DFT results

crystal & symmetry & theory & result \\
\hline
Ta3Hg2C2 & P-3m1 & r2SCAN & density 15.39 g/cm³; cohesive energy 6.08 eV/atom; states at Fermi level 0.413 per eV per atom \\
NbMo$_{6}$S$_{8}$ & P1, No. 1 & PBEsol & density 5.74 g/cm³; states at Fermi level 0.47 per eV per atom \\